Computed values

CaFeS2O8 (C2/m)
functional: B3LYP
V/N: 13.2 Å³/atom

Hg4SSe2Te (No. 160)
functional: Stillinger-Weber (force field)
remark: without LO-TO splitting
ω_max(Γ): 330 1/cm

Al6ZrHf2 (No. 191)
functional: PET-OMat-S (machine-learned potential)
V/N: 17.8 Å³/atom

K5RbP2 (No. 156), +1.5% biaxial strain in the (0001) plane
functional: HSE06
lowest optical phonon frequency at Γ (imaginary shown as negative): 48.40 1/cm